With PET-OMat-S (machine-learned potential), we obtain for Mn substituting for Ir in Ir2ZnAl (space group P4/mmm) (1 in 16) a substitution energy E_sub of 0.54 eV.

Calculations on the (100) surface of CaCu2Al2 (space group P4/nmm) (6.2 Å film) with HSE06 yield a work function Φ of 3.68 eV.

Calculations on V(Sr)× (5-fold site) in orthorhombic SrSnO3 (space group C222_1) (cell size N_atoms = 40) with GW (G0W0 from r2SCAN) yield a computed HOMO-LUMO gap of 2.657 eV.

With PBEsol, we obtain for Sr(Ti) in ilmenite-type NiTiO3 (1 out of 8) (remark: not the ground state) a length of lattice vector a of 5.068 angstrom, a c-axis length of 13.47 angstrom, an average distance from the dopant site to its 6 nearest neighbors of 2.440 angstrom and a change in average atomic volume of 1.982 %.

With MS0, we obtain for orthorhombic LaPt2Si2 (space group Fmmm) a cell volume per atom of 17.9 A^3/atom.

With HSE06, we obtain for Bi(Po) in tetragonal ThOPo (space group P4/nmm) (1 out of 8) a computed maximum bandgap in the neighbourhood of the Fermi energy of 0.209 eV and a computed HOMO-LUMO gap of 0.000 eV.

With PBEsol, we obtain for V(O)× (site 1 of 2) in rhombohedral RuAgBi2O6 (space group R3) (30-atom supercell, elemental reference states) (remark: doubtful) a formation energy E_f of 2.86 eV.

With HISS, we obtain for a (100) film of PdF4 (about 12 Å thick) a computed E_g of 2.28 eV.

With PBE0, we obtain for Al(Ga)× (next to 2 As and 2 P) in monoclinic Ga3Al4PAs6 (space group Cm) (cell size N_atoms = 28) a computed maximum bandgap in the neighbourhood of the Fermi energy of 2.744 eV and a computed HOMO-LUMO gap of 2.744 eV.

With r2SCAN, we obtain for Si(P) (site 2 of 2) in trigonal Al3PSb2 (space group P3m1) (1 out of 8) a computed maximum bandgap in the neighbourhood of the Fermi energy of 0.783 eV and a computed HOMO-LUMO gap of 0.000 eV.

With PBEsol, we obtain for V(Gd)× (site 3 of 4) in rhombohedral Ba3Gd4O9 (space group R3) (cell size N_atoms = 32) a total spin moment m_s of the cell of 46 Bohr magnetons and a largest atomic spin magnetic moment of 6.835 Bohr magnetons.

With HSE06, we obtain for Ga(Sb)× (site 3 of 3) in triclinic Ga6AlAs4Sb3 (space group P1) (28-atom supercell, elemental reference states) (remark: doubtful: it includes the strain energy of another functional's geometry) a formation energy E_f of 1.79 eV.

With HSE06, we obtain for rhombohedral Pt6Zn8Al(10-11) (space group R-3) (11.7 Å thin film) a D(E) averaged from about 0.2 eV below to about 0.2 eV above E_F of 0.297 states/eV per atom.

With PBEsol, we obtain for a (001) surface slab of Sc3Ga2N5 (t_film ≈ 8 Å, surface ∥ parent {110}_cubic, outermost N → P) (remark: doubtful) a work function Φ of 4.52 eV.

Calculations on As(Al)× (site 1 of 2) in orthorhombic Ga3Al4As7 (space group Imm2) (cell size N_atoms = 28) with r2SCAN yield a mean outward relaxation of the nearest neighbours around the defect of 0.144 angstrom and a largest host-atom relaxation distance of 0.173 angstrom.

With PBEsol, we obtain for monoclinic FeCo2(001) (space group C2/m) (7.9 Å thin film) a magnetization M of 2.07 μB per atom.

Calculations on a neutral O vacancy (4-fold site) in KTcO3 (space group P21/m) (30-atom cell, from the pure elements) with MS1 (remark: doubtful: it includes the strain energy of another functional's geometry) yield a formation energy E_f of 3.23 eV.

Calculations on tetragonal Ti3Pd2(110) (space group P4/mmm) (4.0 Å thin film) with PBEsol yield a surface energy of 1.99 J/m².

With r2SCAN+D3(BJ)-ATM, we obtain for Se(I) in monoclinic H6AlO4I (space group C2/c) (1 out of 4) a total spin moment m_s of the cell of 1 Bohr magnetons and a largest atomic spin magnetic moment of 0.565 Bohr magnetons.

With PET-OMAD-S (machine-learned potential), we obtain for hexagonal TiMoAlC (space group P6_3mc) a bulk modulus K of 160 GPa.

With rigid-ion Morse (force field), we obtain for tetragonal Sn2SiGeO8 (space group I-4m2) a bulk modulus K of 208 GPa.

With rMS-RPBEl, we obtain for the (100) surface of Rh4Co5 (space group I4/mmm) (7.7 Å film) a computed E_g of 0.00 eV.

Calculations on the (10-10) surface of MgZr6Bi2 (space group P-62m) (13.5 Å film) with SevenNet-0 (machine-learned potential) yield a surface energy of 1.01 J/m².

Calculations on Nb2W4Mo3 (space group P-3m1) with r2SCAN yield a D(E) averaged from about 0.2 eV below to about 0.2 eV above E_F of 0.438 states/eV per atom.